DFT results

r²SCAN gives the (101) surface of Sr2MgReO6 (I4/m) (ending in O over SrO) a work function of 2.99 eV. r²SCAN predicts that the (101) tetragonal CaLaMgZn surface (#99) (Mg-terminated, with Ca beneath) has a work function of 3.30 eV.